{"formula": "(100) NiCoFe surface", "sg": "C2/m", "case": "5.9 Å film", "xc": "r²SCAN", "mean density of states in a window of roughly ±0.2 eV centred on EF [states/eV per atom]": 0.886, "spin polarization P close to the Fermi level [%]": -70.59, "highest spin moment of any atom [μ_B]": 2.689}
{"formula": "(100) MoP2 surface", "sg": "C2/m", "case": "14.7 Å film", "xc": "GGA-PBEsol", "specific surface energy [J/m2]": 1.74}
{"formula": "(11-20) wurtzite AlP surface", "case": "7.7 Å film", "xc": "WC", "calculated min. direct gap [eV]": 1.835, "experiment": "bulk AlP (F-43m): smallest direct gap = 3.6 eV (298 K)"}
{"formula": "(11-20) wurtzite ZnS surface", "sg": "P63mc", "case": "3.8 Å film", "xc": "r²SCAN", "electron affinity (EA) [eV]": 2.91, "experiment": "ZnS (phase not stated): electron affinity = 3.9 eV (300 K)"}
{"formula": "Al2In3AsSb4", "sg": "Cm", "case": "Al_In^0 (site 3 of 3), 30-atom cell", "xc": "r2SCAN0", "calculated largest energy gap near the Fermi level [eV]": 1.828, "calculated HOMO-LUMO energy gap ΔEHL [eV]": 1.828}
{"formula": "CsCl-type RbBr", "sg": "Pm-3m", "case": "(110) surface, 8.6 Å film", "xc": "LDA", "electron affinity (EA) [eV]": 1.79}
{"formula": "GaAlCs2S4", "sg": "C2", "xc": "r²SCAN", "density [g/cm^3]": 3.248, "mean NN distance [Å]": 2.619, "unit cell dimension a [Å]": 7.520, "lattice constant b [Å]": 12.37, "cell parameter along the c axis [Å]": 5.839, "lattice parameter β (conventional cell) [degrees]": 112.5}
{"formula": "AgCuNiSn", "sg": "F-43m", "case": "(110) surface, 4.4 Å film", "xc": "GGA-PBE", "work function [eV]": 4.20}